{"compound": "Ga5AlAs6", "space_group": "P3m1", "system": "+2.4% biaxial strain in the (0001) plane, other dimensions held", "method": "DFT (PBEsol)", "mean NN distance [Å]": 2.472, "shortest center-to-vertex distance in the As coordination polyhedron [Å]": 2.468, "longest As–neighbour distance in the first coordination sphere [Å]": 2.501}
{"compound": "LaPdGa6", "space_group": "No. 123", "system": "(110)-plane biaxial strain: -3.6%, cell clamped out of plane", "method": "DFT (PBE)", "mean NN distance [Å]": 2.593, "shortest center-to-vertex distance in the Pd coordination polyhedron [Å]": 2.549, "longest Pd–neighbour distance in the first coordination sphere [Å]": 2.549}
{"compound": "TiO2", "space_group": "Pca21", "system": "on the lattice of HfO2", "method": "DFT (PBE)", "remark": "doubtful", "mean NN distance [Å]": 1.852, "⟨dNN⟩ (Ti site, 7-fold coordination) [Å]": 2.154}
{"compound": "ScB3N4", "space_group": "No. 44", "system": "keeping the AlB3N4 lattice", "method": "rVV10", "mean NN distance [Å]": 1.496, "⟨dNN⟩ (Sc site, 3-fold coordination) [Å]": 1.763}